Computed values

Q: What does r2SCAN give for Ta2FeMo2Ni (C2/m) (remark: doubtful: two programs disagree under PBEsol)?
A: The density is 12.58 g/cm³.